Computed values

Y3O3(OH)Se (space group C2)
functional: optB86b-vdW
density: 5.16 g/cm3
energy above the convex hull of competing phases: 22 meV atom⁻¹

BiGeTe$_{2}$I (space group R3m, no. 160)
functional: r2SCAN+D4
density: 6.50 g/cm3

TaWC2 (space group R-3m)
functional: r2SCAN meta-GGA
density: 15.05 g/cm3
cohesive energy per atom: 7.97 eV atom⁻¹
total density of states (TDOS) at E$_{F}$: 0.368 per eV per atom

tetragonal cadmium diphosphide
functional: r2SCAN+rVV10
density: 4.18 g/cm3
energy above the convex hull of competing phases: -30 meV atom⁻¹
cohesive energy per atom: 2.98 eV atom⁻¹
expt.: CdP2 (α, Pna21): density = 4.19 g/cm³ (single crystal, directly measured density)

ZnBe2N2 (space group R-3m)
functional: r2SCAN meta-GGA
density: 4.17 g/cm3
energy above the convex hull of competing phases: 112 meV atom⁻¹
cohesive energy per atom: 4.44 eV atom⁻¹

AsS$_{3}$ (space group P1, no. 1)
functional: r2SCAN+rVV10
density: 2.73 g/cm3
cohesive energy per atom: 3.13 eV atom⁻¹

scandium rhenium nitride (ScReN$_{3}$) (space group Cmcm, no. 63)
functional: r2SCAN meta-GGA
density: 8.87 g/cm3
energy above the convex hull of competing phases: 136 meV atom⁻¹
cohesive energy per atom: 5.96 eV atom⁻¹
total density of states (TDOS) at E$_{F}$: 0.28 per eV per atom

Ti$_{3}$BeGe$_{4}$Sb$_{2}$ (space group Cmcm, no. 63)
functional: r2SCAN meta-GGA
density: 6.56 g/cm3
energy above the convex hull of competing phases: 181 meV atom⁻¹
cohesive energy per atom: 4.08 eV atom⁻¹
total density of states (TDOS) at E$_{F}$: 0.41 per eV per atom